Computed values

When the point defect Cr_i in Ga3AlP4 (P-43m) (an ordered alloy) is calculated with DD-RSH-CAM (remark: this charge state isn't settled), the distance from the Cr atom to its nearest neighbour, P (charge +2) is 2.40 Å, the distance from the Cr atom to its nearest neighbour, P (charge +1) is 2.44 Å and the distance from the Cr atom to its nearest neighbour, P (charge 0) is 2.44 Å.